Simulation summary

orthorhombic perovskite GaLaO₃, +1.2% shear deformation between [100] and [010] by r2SCAN => calculated minimum vertical band gap 4.503 eV; vs measured: unstrained GaLaO3 (orthorhombic perovskite, Pnma): band gap 4.4 eV
Sc3AlGeO8 (space group Cm) by optPBE-vdW => calculated minimum vertical band gap 3.551 eV